## Pb2Cs5S4 (C2/m)
r2SCAN+rVV10 results
σ_abs/V for a small spherical nanoparticle in water at λ = 400–700 nm: 6.5 μm²/μm³
σ_abs/V for a small spherical nanoparticle in water at λ = 700–1350 nm: 2.6 μm²/μm³

## PdNbAs2 (Pnma)
r²SCAN results
σ_abs/V for a small spherical nanoparticle in water at λ = 400–700 nm: 12 μm²/μm³
σ_abs/V for a small spherical nanoparticle in water at λ = 700–1350 nm: 4.5 μm²/μm³

## AlNi3Y4 (Pmm2)
r²SCAN results
σ_abs/V for a small spherical nanoparticle in water at λ = 400–700 nm: 21 μm²/μm³
σ_abs/V for a small spherical nanoparticle in water at λ = 700–1350 nm: 5.3 μm²/μm³

## Hf4GeC3 (P6_3/mmc)
r²SCAN results
σ_abs/V for a small spherical nanoparticle in water at λ = 400–700 nm: 16 μm²/μm³
σ_abs/V for a small spherical nanoparticle in water at λ = 700–1350 nm: 5.5 μm²/μm³

## NbInTe2 (P-6m2)
r2SCAN+rVV10 results
σ_abs/V for a small spherical nanoparticle in water at λ = 400–700 nm: 14 μm²/μm³
σ_abs/V for a small spherical nanoparticle in water at λ = 700–1350 nm: 7.5 μm²/μm³

## Ta4LaGe2 (Cmmm)
r²SCAN results
σ_abs/V for a small spherical nanoparticle in water at λ = 400–700 nm: 14 μm²/μm³
σ_abs/V for a small spherical nanoparticle in water at λ = 700–1350 nm: 5.4 μm²/μm³

## Cd4Pd13La6 (Im-3m)
r²SCAN results
σ_abs/V for a small spherical nanoparticle in water at λ = 400–700 nm: 17 μm²/μm³
σ_abs/V for a small spherical nanoparticle in water at λ = 700–1350 nm: 5.4 μm²/μm³

## Sc5Co2Au (I4/mcm)
r²SCAN results
σ_abs/V for a small spherical nanoparticle in water at λ = 400–700 nm: 17 μm²/μm³
σ_abs/V for a small spherical nanoparticle in water at λ = 700–1350 nm: 5.1 μm²/μm³

## TaNbGe (Fmmm)
r²SCAN results
σ_abs/V for a small spherical nanoparticle in water at λ = 400–700 nm: 12 μm²/μm³
σ_abs/V for a small spherical nanoparticle in water at λ = 700–1350 nm: 5.1 μm²/μm³

## V2CrFe (P4/mmm)
r²SCAN results
σ_abs/V for a small spherical nanoparticle in water at λ = 400–700 nm: 8.3 μm²/μm³
σ_abs/V for a small spherical nanoparticle in water at λ = 700–1350 nm: 4.2 μm²/μm³

## TaMo (P21/m)
r²SCAN results
σ_abs/V for a small spherical nanoparticle in water at λ = 400–700 nm: 11 μm²/μm³
σ_abs/V for a small spherical nanoparticle in water at λ = 700–1350 nm: 4.1 μm²/μm³

## Pt3Ti2Mg2 (R3m)
r²SCAN results
σ_abs/V for a small spherical nanoparticle in water at λ = 400–700 nm: 18 μm²/μm³
σ_abs/V for a small spherical nanoparticle in water at λ = 700–1350 nm: 3.7 μm²/μm³

## Ag5MgSc6 (Immm)
r²SCAN results
σ_abs/V for a small spherical nanoparticle in water at λ = 400–700 nm: 26 μm²/μm³
σ_abs/V for a small spherical nanoparticle in water at λ = 700–1350 nm: 10 μm²/μm³

## ZnCaSi (P6_3/mmc)
r²SCAN results
σ_abs/V for a small spherical nanoparticle in water at λ = 400–700 nm: 16 μm²/μm³
σ_abs/V for a small spherical nanoparticle in water at λ = 700–1350 nm: 5.7 μm²/μm³

## Sr3AuSn3Bi2 (P-62m)
r2SCAN+rVV10 results
σ_abs/V for a small spherical nanoparticle in water at λ = 400–700 nm: 15 μm²/μm³
σ_abs/V for a small spherical nanoparticle in water at λ = 700–1350 nm: 8.7 μm²/μm³

## TiAgSn (P63/mmc)
r²SCAN results
σ_abs/V for a small spherical nanoparticle in water at λ = 400–700 nm: 12 μm²/μm³
σ_abs/V for a small spherical nanoparticle in water at λ = 700–1350 nm: 4.9 μm²/μm³